{"formula": "O vacancy near the interface of orthorhombic HfO₂(100) on amorphous SiO₂", "case": "5.0 Å into the amorphous SiO2 from interface 1, total charge 0, reaction: Si-Si + H2O → Si-OH + H-Si", "xc": "r2SCAN+rVV10", "remark": "one path at one site in one model; may include a change elsewhere in the stack; the start differs between HSE06 and r2SCAN; not checked against measurements", "activation barrier in the forward direction [eV]": 1.24}